Zr8NbBi2 (C2/m) | r²SCAN | colour parameter L*: 79 | a* coordinate in CIELAB color space: 2 | colour coordinate b*: 3 | CIELAB chroma: 3
Co4Hf3P4 (Immm) | r²SCAN | abs(m_spin) on Co (SOC): 0.42 μ_B
Mn4TaTi3 (Pmmm) | r²SCAN | second-order elastic constant C11: 273 GPa | second-order elastic constant C12: 59.8 GPa | second-order elastic constant C13: 65.1 GPa | second-order elastic constant C22: 240 GPa | second-order elastic constant C23: 115 GPa | second-order elastic constant C33: 244 GPa
Fe2CoRbBr8 (P1) | HSE06 | computed VBM–CBM gap: 1.47 eV
BiInMg2 (P21/m) | r2SCAN+rVV10 | Drude plasma frequency: 3.86 eV | Fermi velocity v_F (rms): 7.08 ×10⁵ m/s | resistivity–mean free path product (ρλ): 25.1 ×10⁻¹⁶ Ω m² | smallest intraband plasma frequency: 3.42 eV | Drude plasma energy (maximum over directions): 4.35 eV | ρ × λ (best axis): 20.7 ×10⁻¹⁶ Ω m²
Zn2CuF8 (P-1) | r2SCAN+rVV10 | electron DOS effective mass: 20 m_e | effective DOS N_c (T = 300 K): 2.3e+21 per cm³ | energy of the next same-spin conduction band above the lowest conduction band: 0.56 eV | effective mass of a hole (m*_h): 5.4 m_e | m_h* (DOS): 9.2 m_e | N_V (300 K): 7e+20 per cm³
Sc4CN (P2/m) | r²SCAN | reflectivity at 450 nm: 26 % | reflectivity at 550 nm: 25 % | reflectivity at 633 nm: 28 % | reflectivity at 650 nm: 31 %
TlCr3Se5 (C2/m) | r²SCAN | μ_0M: 0.17 T
BaSr3Ir (P21), 193Ir Mössbauer spectrum | r2SCAN+rVV10 | Ir isomer shift δ (vs. Ir metal): 2.94 mm/s
Y3Cu3Si (C2/m) | r²SCAN | average Bader volume of Y: 17.1 Å3 | average Bader volume of Cu: 22.7 Å3 | average Bader volume of Si: 21.9 Å3
KCoFeP2O8 (P21/c) | r2SCAN+U shifted to the HSE06 gap | direct absorption onset at α = 1 μm⁻¹: 3.65 eV | computed absorption onset relative to the band gap: 0.65 eV | direct absorption onset at α = 10 μm⁻¹: 4.07 eV | 589 nm absorption coefficient due to k-conserving transitions: 0.00 per μm | theoretical maximum power conversion efficiency of a 0.5 μm thick solar cell from direct absorption: 0.6 %
In8NiY2 (P4/mmm) | r²SCAN | formation energy: -0.44 eV atom⁻¹
NpHo6O12 (R-3) | r2SCAN shifted to the HSE06 gap | n_o(589 nm): 2.04 | index of refraction along c at a wavelength of 589 nm: 1.99
CrMn2GeSe6 (R3) | r²SCAN | average Bader volume of Mn: 11.3 Å3 | average Bader volume of Cr: 11.0 Å3 | average Bader volume of Ge: 16.0 Å3 | average Bader volume of Se: 27.2 Å3
La3Ba (P4/mmm) | r²SCAN | V/N: 43.9 Å^3/atom
AuBaLiSe2 (Cmme) | r2SCAN+SOC | energy separation of the spin-split valence bands: 0.00 meV | VB spin-splitting coefficient α: 0.00 eV Å | energy separation of the spin-split conduction bands: 0.00 meV | spin-splitting parameter α of the conduction band: 0.00 eV Å